ordered MgSi₀.₅Ge₀.₅As₂ (I4̄, no. 82) was studied in HSEsol (remark: doubtful: it includes the strain energy of another functional's geometry), where its mixing energy relative to MgSiAs₂ and MgGeAs₂ in the I4̄2d structure equals -0.419 meV atom⁻¹.